Computed values

crystal, symmetry, method, remark, formation energy [eV per atom]
YGaO3, R32, HSE06, doubtful: it includes the strain energy of another functional's geometry, -2.73